Simulation summary

Calculations on F on O's site next to interstitial H in MgO [Fm-3m] (charge 0, C3v symmetry) with PBEsol at r²SCAN's lattice yield an average distance between the defect H atom and 3 neighboring Mg atoms of 1.766 Å and a fluorine–hydrogen bond distance in the defect center of 1.885 Å.